First-principles data

Q: What does PBEsol give for a neutral native O interstitial in theta-alumina (30-site supercell)?
A: The maximum host-atom displacement Δr_max is 0.328 Å.

Task: estimate the PBEsol result for a neutral Cu interstitial in GaAlPSb in Pmm2 (32-atom cell).
Answer: maximum host-atom displacement Δr_max 0.131 Å

Q: What does PBEsol give for a neutral native Zr interstitial in tetragonal Ba₂O₆SnZr in #123 (30-site supercell)?
A: The maximum host-atom displacement Δr_max is 1.060 Å.

Task: estimate the PBEsol result for a neutral N interstitial in ThPt2Si2 in Immm (under -1.2% of biaxial strain in the (100) plane, 25-atom cell).
Answer: maximum host-atom displacement Δr_max 0.373 Å

Task: estimate the PBEsol result for the neutral Cu interstitial in trigonal Al₄As₃B₂Sb₃ in #156 (36-site supercell).
Answer: maximum host-atom displacement Δr_max 0.841 Å

Task: estimate the PBE result for the neutral Li interstitial in orthorhombic titanium dioxide in #62 (24-site supercell).
Answer: maximum host-atom displacement Δr_max 0.342 Å

Task: estimate the r2SCAN result for a neutral native Sn interstitial in monoclinic ordered SnSi₁.₅Ge₀.₅N₄ in #6 (28-site supercell) (remark: doubtful: the result may have an error that comes from the set-up or the analysis).
Answer: maximum host-atom displacement Δr_max 2.499 Å

Task: estimate the rev-vdW-DF2 result for the neutral H interstitial in triclinic ordered Sb₂Se₀.₅Te₂.₅ in #2 (30-site supercell).
Answer: maximum host-atom displacement Δr_max 0.156 Å

Q: What does PBE give for a neutral O vacancy (site 2 of 4) in Na2MgSiO4 in Pc (32-atom cell)?
A: The maximum host-atom displacement Δr_max is 0.139 Å.

Q: What does PBEsol give for the neutral O interstitial in orthorhombic InN₃Sc₂ in #71 (in-plane biaxial strain of +2.4%, (001) orientation (pseudocubic {110}), 30-atom simulation cell)?
A: The maximum host-atom displacement Δr_max is 0.564 Å.

Task: estimate the PBE result for a neutral Cs interstitial in Cs2AgCrCl6 in P-3m1 (30-atom cell).
Answer: maximum host-atom displacement Δr_max 0.984 Å

Task: estimate the PBEsol result for a neutral O-site vacancy (site 7 of 7) in monoclinic La₂O₉SiTi₂ in #12 (28-site supercell).
Answer: maximum host-atom displacement Δr_max 0.108 Å

Task: estimate the r2SCAN result for a neutral native O interstitial in tetragonal cadmium oxide in #136 (32-site supercell).
Answer: maximum host-atom displacement Δr_max 0.853 Å

Q: What does PBE give for a neutral native Sc interstitial in D019 InSc₃ (24-site supercell)?
A: The maximum host-atom displacement Δr_max is 0.658 Å.

Q: What does PBEsol give for a neutral H interstitial in WB4 in Immm (40-atom cell)?
A: The maximum host-atom displacement Δr_max is 0.096 Å.

Q: What does r2SCAN give for a neutral Li interstitial in Na3OCl in Pm-3m (40-atom cell)?
A: The maximum host-atom displacement Δr_max is 0.477 Å.

Task: estimate the LDA result for the neutral F interstitial in orthorhombic silica in #20 (36-site supercell).
Answer: maximum host-atom displacement Δr_max 0.586 Å

Q: What does PBE give for a neutral O interstitial in Fe in I4/mmm (32-atom cell)?
A: The maximum host-atom displacement Δr_max is 0.154 Å.

Q: What does r2SCAN give for a neutral native Ga interstitial in monoclinic Al₄As₆GaIn in #3 (24-site supercell)?
A: The maximum host-atom displacement Δr_max is 2.349 Å.

Task: estimate the PBEsol result for a neutral native O interstitial in rhombohedral nickel oxide in #166 (28-site supercell).
Answer: maximum host-atom displacement Δr_max 0.713 Å

Task: estimate the PBEsol result for the neutral H interstitial in tetragonal ordered Zn₂Sn₀.₅Si₀.₅O₄ in #82 (28-site supercell).
Answer: maximum host-atom displacement Δr_max 0.247 Å

Task: estimate the PBE result for a neutral native O interstitial in cubic ordered BaZr₀.₅Ti₀.₅O₃ in #225 (30-site supercell).
Answer: maximum host-atom displacement Δr_max 0.809 Å

Q: What does PBE give for a neutral N vacancy in InGaNAs in R3m (under -1% of biaxial strain in the (0001) plane (on the ordered crystal's own axes), 28-atom cell)?
A: The maximum host-atom displacement Δr_max is 0.572 Å.

Task: estimate the PBE result for a neutral native O interstitial in monoclinic ordered YTa₀.₅Nb₀.₅O₄ in #5 (24-site supercell).
Answer: maximum host-atom displacement Δr_max 0.859 Å